Simulation summary

Q: What does LDA give for the (100) face of PuRu2Si2 [I4/mmm, tetragonal] (4.1 Å film)?
A: The density of states within about 0.2 eV of the Fermi energy is 2.355 states/eV per atom and the degree of spin polarisation around E_F is 66.60 %.

Task: estimate the HSE06 result for the (11-20) face of Ta3W2Mo [P3m1, trigonal] (6.8 Å film) (remark: doubtful).
Answer: density of states within about 0.2 eV of the Fermi energy 0.773 states/eV per atom

Q: What does MS0 give for the (100) face of BaVN3 [Cmcm, orthorhombic] (8.5 Å film)?
A: The density of states within about 0.2 eV of the Fermi energy is 0.294 states/eV per atom, the degree of spin polarisation around E_F is 13.45 % and the largest local spin magnetic moment μ_spin is 0.929 Bohr magnetons.

Task: estimate the PBEsol result for the (001) face of HfCrP [Pnma, orthorhombic] (7.5 Å film).
Answer: density of states within about 0.2 eV of the Fermi energy 0.754 states/eV per atom and largest local spin magnetic moment μ_spin 0.000 Bohr magnetons

Task: estimate the MS-B86bl result for the (0001) surface of EuCd2Sb2 [P-3m1] (14.9 Å film) (remark: doubtful).
Answer: density of states within about 0.2 eV of the Fermi energy 0.598 states/eV per atom

Task: estimate the HSEsol result for a (0001) slab of Y3Co2 (about 12 Å thick, with La for the outermost Y).
Answer: density of states within about 0.2 eV of the Fermi energy 0.480 states/eV per atom

Task: estimate the HSE03 result for the (110) face of HfZr4N [P-1, triclinic] (7.4 Å film).
Answer: density of states within about 0.2 eV of the Fermi energy 0.796 states/eV per atom

Task: estimate the PBEsol result for IrNi5Zn4 [P4/mmm, tetragonal].
Answer: density of states within about 0.2 eV of the Fermi energy 0.610 states/eV per atom, Hill-averaged shear modulus G_H 86.58 GPa, E_VRH 226.0 GPa, elastic stiffness constant C11 314.9 GPa, elastic stiffness constant C12 113.4 GPa and elastic stiffness constant C13 164.8 GPa

Q: What does LDA give for the (110) surface of MgNiN [P4/mmm] (13.2 Å film)?
A: The density of states within about 0.2 eV of the Fermi energy is 0.620 states/eV per atom.

Q: What does PBEsol give for a (001) slab of LuSn2 (about 8 Å thick, with Y for the outermost Lu) (remark: doubtful)?
A: The density of states within about 0.2 eV of the Fermi energy is 0.502 states/eV per atom.

Q: What does PBEsol give for the (100) face of BaMgGa3 [I-4m2, tetragonal] (11.3 Å film)?
A: The density of states within about 0.2 eV of the Fermi energy is 0.465 states/eV per atom.

Task: estimate the r2SCAN+SOC result for the (11-20) face of CoNiCu2 [R-3m, rhombohedral] (3.7 Å film).
Answer: density of states within about 0.2 eV of the Fermi energy 0.628 states/eV per atom, largest local spin magnetic moment μ_spin 2.028 Bohr magnetons and maximum magnitude of the site-projected orbital moment 0.092 Bohr magnetons

Q: What does r2SCAN give for the (010) face of AuNi3Sn3 [Cm, monoclinic] (8.0 Å film)?
A: The density of states within about 0.2 eV of the Fermi energy is 0.602 states/eV per atom.

Q: What does HSE06 give for YCu4Al2 [I4/mmm, tetragonal]?
A: The density of states within about 0.2 eV of the Fermi energy is 0.312 states/eV per atom.

Q: What does HSE06 give for Mg5Zn4 [I4/mmm]?
A: The density of states within about 0.2 eV of the Fermi energy is 0.317 states/eV per atom.

Task: estimate the PBEsol result for MnGaSn [I4/mmm, tetragonal].
Answer: density of states within about 0.2 eV of the Fermi energy 0.547 states/eV per atom, degree of spin polarisation around E_F 5.34 % and largest local spin magnetic moment μ_spin 2.205 Bohr magnetons

Q: What does HSE03+SOC give for BaMgAgGa [R3m, rhombohedral]?
A: The density of states within about 0.2 eV of the Fermi energy is 0.566 states/eV per atom and the avg. Fermi velocity v_F is 3.733 10⁵ m/s.

Task: estimate the HSE06 result for the (10-11) face of Ru6Pt [R-3m, rhombohedral] (9.3 Å film).
Answer: density of states within about 0.2 eV of the Fermi energy 1.022 states/eV per atom

Task: estimate the mBEEF result for a (001) slab of ZrTaSi (about 7 Å thick (on the ordered crystal's own axes), with Hf for the outermost Zr).
Answer: density of states within about 0.2 eV of the Fermi energy 0.527 states/eV per atom

Q: What does r2SCAN give for NbW2Mo3 [Cmmm, orthorhombic]?
A: The density of states within about 0.2 eV of the Fermi energy is 0.445 states/eV per atom.

Q: What does r2SCAN+rVV10 give for the (10-10) face of Fe2Co2PtNi [P-3m1, trigonal] (14.0 Å film)?
A: The density of states within about 0.2 eV of the Fermi energy is 0.488 states/eV per atom, the degree of spin polarisation around E_F is -46.15 % and the largest local spin magnetic moment μ_spin is 3.295 Bohr magnetons.

Q: What does r2SCAN+rVV10 give for Ti5WCo4 [P4/mmm, tetragonal]?
A: The density of states within about 0.2 eV of the Fermi energy is 0.966 states/eV per atom.

Q: What does r2SCAN+D3(BJ) give for Li2RuBr6 [P-31m, trigonal] (remark: doubtful: the run may have ended in a false, metastable or unconverged electronic or spin state)?
A: The density of states within about 0.2 eV of the Fermi energy is 0.478 states/eV per atom.

Q: What does PBEsol give for the (101) face of Zr2TiGa2 [P4/mbm, tetragonal] (8.3 Å film)?
A: The density of states within about 0.2 eV of the Fermi energy is 1.169 states/eV per atom, the degree of spin polarisation around E_F is -5.20 % and the largest local spin magnetic moment μ_spin is 0.538 Bohr magnetons.

Task: estimate the r2SCAN result for a (110) slab of ThAu2In (about 12 Å thick, with Pd for the outermost Au).
Answer: density of states within about 0.2 eV of the Fermi energy 0.498 states/eV per atom

Q: What does PBEsol give for the (100) surface of PrCu2Ge2 [I4/mmm] (4.1 Å film)?
A: The density of states within about 0.2 eV of the Fermi energy is 1.739 states/eV per atom, the degree of spin polarisation around E_F is 74.03 % and the largest local spin magnetic moment μ_spin is 2.092 Bohr magnetons.

Q: What does PBEsol give for the (110) surface of Fe2Pt3Ni [P4/mmm] (5.7 Å film)?
A: The density of states within about 0.2 eV of the Fermi energy is 1.349 states/eV per atom, the degree of spin polarisation around E_F is -38.94 % and the largest local spin magnetic moment μ_spin is 3.202 Bohr magnetons.

Q: What does r2SCAN give for the (100) face of Au6Cu3Ga2 [P-1, triclinic] (13.7 Å film) (remark: doubtful: the cells may differ in a second way, such as a distortion that only some of them made, so their differences needn't come from the stated change)?
A: The density of states within about 0.2 eV of the Fermi energy is 0.320 states/eV per atom.

Task: estimate the SOGGA result for the (010) face of Ti2TaNb3 [P-1, triclinic] (10.7 Å film).
Answer: density of states within about 0.2 eV of the Fermi energy 1.470 states/eV per atom

Q: What does MS0 give for LiYbCu2P2 [P-3m1, trigonal]?
A: The density of states within about 0.2 eV of the Fermi energy is 0.057 states/eV per atom.

Task: estimate the PBEsol+D3(BJ) result for Au5Ag4Ge [P4/mmm, tetragonal].
Answer: density of states within about 0.2 eV of the Fermi energy 0.316 states/eV per atom

Q: What does r2SCAN+SOC give for the (010) face of TaRh6Pt5 [Cmmm, orthorhombic] (11.6 Å film)?
A: The density of states within about 0.2 eV of the Fermi energy is 1.125 states/eV per atom.